Calculated properties

At the vdW-DF-cx level, a neutral Pt vacancy (next to 2 Ge and 10 Pt) in Pt7Ge (Fm-3m) (32-atom cell) shows a density of states N(E) averaged over approximately EF ± 0.4 eV of 0.938 states/eV per atom.

According to TM, the (010) MgCd2STe2 surface (Imm2) (6.6 Å film) has an ionization potential of 5.61 eV.

At the r2SCAN+SOC level, MoAl4 (Cm) shows a density of states N(E) averaged over approximately EF ± 0.4 eV of 0.337 states/eV per atom.

According to DFT (PBEsol), Cd substituting for Al in NbRuAl2 (P4/mmm) (5% Cd) has a density of states N(E) averaged over approximately EF ± 0.4 eV of 0.599 states/eV per atom.

At the DFT (PBEsol) level, the point defect O_i[0] in KCrS2 (R3m) (28-atom cell, from the pure elements) shows an E_f of -1.25 eV.

At the DFT (PBEsol) level, La5TlS4 (I4/m) shows a density of states N(E) averaged over approximately EF ± 0.4 eV of 0.495 states/eV per atom.

According to PET-MAD-S 1.6 (machine-learned potential), Sc6PtTe2 (P-62m) (remark: without LO-TO splitting) has a highest Γ-point phonon frequency of 254 cm^-1.

According to vdW-DF-cx, CuHg2BSe2S2 (P1) (remark: doubtful: it includes the strain energy of another functional's geometry) has a mixing energy relative to CuHg2BS4 and CuHg2BSe4 in the I-4 structure of -4.092 meV atom⁻¹.

According to HISS+SOC, the (110) Sr2AuSb surface (Fm-3m) (13.7 Å film) has a theoretical minimum vertical band gap of 0.642 eV.

According to DFT (r2SCAN), Pd2Au3CuSn6 (P-3m1) has an a-axis length of 4.200 Å, a unit-cell parameter c of 16.56 Å, a crystal density of 10.36 g cm⁻³, an average nearest-neighbour interatomic distance of 2.726 Å and a separation of the closest pair of atoms of 2.662 Å.

At the DFT-LDA level, Hg2TeS (P1) (remark: doubtful: it includes the strain energy of another functional's geometry) shows a mixing energy relative to HgTe and HgS in the P3221 structure of 31.64 meV atom⁻¹.

According to HISS, the (001) surface of Sr3Pd2Ge4 (C2/m) (17.5 Å film) has an electron work function of 3.42 eV.

According to MACE-MPA-0 (machine-learned potential), the (010) TiCoAl4 surface (Amm2) (3.9 Å film) has a surface energy per unit area of 1.39 J/m².

According to optB86b-vdW, a (100) slab of Rh2Ge (about 11 Å thick, with Ir for the outermost Rh) has a theoretical band-gap energy of 0.00 eV.

At the DFT (PBEsol) level, the point defect Al_Pb (site 3 of 3) in Pb4Hf3TiO12 (Pm) (1 in 8) shows a theoretical largest spacing between adjacent energy levels near the Fermi level of 1.816 eV and a theoretical ε(lowest unoccupied) − ε(highest occupied) of 0.848 eV.

According to DFT (r2SCAN), Hf3ZnO (Cmcm) has a volume per atom of 16.2 Å^3/atom.

According to rev-vdW-DF2, ordered Hf0.8Zr0.2Se2 (C2/m) has a directionally averaged hole effective mass (harmonic mean) of 0.278 m_e.

At the r2SCAN+SOC level, the (11-20) LaMnSbO6 surface (P312) (5.1 Å film) shows an EA of 4.98 eV.

According to DFT (r2SCAN), a neutral Li-on-Rh antisite in Li2CuRhO4 (P2/m) (32-atom cell) (remark: doubtful: the cells may be in different spin or electronic states, so their differences needn't come from the stated change) has a density of states N(E) averaged over approximately EF ± 0.4 eV of 0.276 states/eV per atom and a spin polarization ratio near the Fermi energy of -66.62 %.

According to DFT-LDA, the (100) surface of RbKMgH4 (I4mm) (4.1 Å film) (remark: doubtful: it includes the strain energy of another functional's geometry) has a surface energy per unit area of 0.43 J/m².

At the hybrid DFT (HSE06) level, TiSi4C5 (Cm) (remark: doubtful: it includes the strain energy of another functional's geometry) shows a ΔEf of -0.22 eV atom⁻¹.

At the hybrid DFT (HSE06) level, the point defect Pb_As (site 2 of 5) in BeAs2 (C2/c) (1 in 16) (remark: doubtful: it includes the strain energy of another functional's geometry) shows a substitution energy of 1.80 eV.

At the DFT-LDA level, ScCu3Ga2 (P63/mmc) shows a density of states N(E) averaged over approximately EF ± 0.4 eV of 0.371 states/eV per atom.

At the DFT (PBEsol) level, the (100) surface of YMn2B2 (I4/mmm) (3.4 Å film) shows a net spin moment of 1.11 μB/atom.